Compound & Space group & System & Functional & Remark & Result & experiment \\
\hline
Os$_2$S$_5$ & C2/m, No. 12 & - & hybrid DFT (HSE06) & - & calculated E$_g$ 0.00 eV & - \\
MgYRh$_4$ & F-43m, No. 216 & - & hybrid DFT (HSE06) & doubtful: it includes the strain energy of another functional's geometry & E$_f$ -0.63 eV atom⁻¹ & - \\
TlInBi$_2$S$_4$ & R-3m, No. 166 & 2/2 SL & mBEEF & - & volume 27.2 Å^3/atom & - \\
MgPt$_2$Al & P4/mmm, No. 123 & - & DFT-PBEsol & - & bulk modulus 174 GPa & - \\
LiSrP & P-6m2, No. 187 & +2.4% biaxial strain parallel to (11-20) & DFT-PBEsol & - & volume 22.7 Å^3/atom & - \\
ordered Mo$_{0.375}$W$_{0.625}$ & C2, No. 5 & at the lattice parameters of Nb$_3$W$_5$ & DFT (r2SCAN) & - & mean nearest-neighbour (NN) spacing 2.777 Å; mean distance d$_{avg}$ of the 8 nearest atoms from the Mo site 2.781 Å & - \\
CdSiGeO$_5$ & C2/c, No. 15 & - & MACE-MPA-0 (machine-learned potential) & - & volume 11.0 Å^3/atom & - \\
Ge$_4$C & C2/m, No. 12 & - & GFN1-xTB (tight binding) & - & polycrystalline shear modulus in the Voigt-Reuss-Hill approximation 35.34 GPa; polycrystalline Young's modulus (Hill) 93.42 GPa; Poisson's ratio ν$_H$ in the Hill approximation 0.322; Vickers hardness (empirical model) 5.336 GPa; polycrystalline longitudinal elastic wave velocity v$_l$ 5.080 km s⁻¹; polycrystalline shear wave velocity 2.605 km s⁻¹ & - \\
CaRhP & I4$_1$md, No. 109 & - & DFT-PBEsol & - & bulk modulus 110 GPa & - \\
Hg$_2$Zn$_4$SeTe$_5$ & P3m1, No. 156 & - & DFT-PBEsol & - & polycrystalline shear modulus in the Voigt-Reuss-Hill approximation 19.22 GPa; polycrystalline Young's modulus (Hill) 50.84 GPa; elastic stiffness c11 75.10 GPa; elastic stiffness c12 33.54 GPa; elastic stiffness c13 31.06 GPa; elastic stiffness c33 89.47 GPa & - \\
TeSe$_2$ & C2, No. 5 & -3% uniaxial deformation along [010], cell otherwise fixed & HSE06+D3 & without LO-TO splitting & ω$_{max}$(Γ) 239 cm^-1 & - \\
Cu2SnS3 & Cc & - & hybrid DFT (HSE06) & - & calculated E$_g$ 0.79 eV & - \\
4H-ZnS & P63mc & +3.6% biaxial strain in the (0001) plane & PET-OMat-S (machine-learned potential) & - & isotropic average of the lattice thermal conductivity tensor at room temperature 13.63 W/(m K); κ$_{ph}$(300 K) perpendicular to the c axis 13.65 W/(m K); c-axis lattice thermal conductivity at room temperature 13.59 W/(m K); average lattice thermal conductivity of the isotopically pure crystal at room temperature 14.10 W/(m K) & unstrained ZnS (phase not stated): thermal conductivity = 0.27 W/(cm K), or 27 W/(m K) (300 K, pulse method), thermal conductivity = 27 W/(m K) (grade ZnS(m)); unstrained ZnS (wurtzite, P63mc): thermal conductivity = 27 W/(m K) (in the basal plane) \\
Ti$_3$BC$_3$ & P4/mmm, No. 123 & - & hybrid DFT (HSE06) & - & bulk modulus 241 GPa & - \\
Nb$_4$Mo & I4/m, No. 87 & - & AM05 & - & volume 17.1 Å^3/atom & - \\
Y2CuGa & Fm-3m & - & PET-OMAD-S (machine-learned potential) & - & polycrystalline longitudinal elastic wave velocity v$_l$ 4.262 km s⁻¹; polycrystalline shear wave velocity 2.330 km s⁻¹; θ$_D$ from the mean sound velocity 279.3 K & - \\